Calculated properties

formula & system & theory & remark & change in the cell's outward dipole (after the step, with any gaseous product gone, from the surface before the step) [e Å] \\
\hline
amorphous SiO2 with a surface OH concentration of 4.1 × 10¹⁴ cm⁻² & etch step (*O)SiF3 + CHF3(g) → *OCHF2 + SiF4(g) (CHF3 breaking the last Si-O back bond; once the site has reacted with 2 HF), at the Si that starts bonded to F at 1.56, F at 1.57, F at 1.57 and O at 1.60 Å, whose 1.60 Å bond breaks, 1.45 nm² cell & r²SCAN+rVV10 & one patch of a glass that a learned potential made; one site of one small amorphous model; the surface is metastable, as it has a lower form & -0.06 \\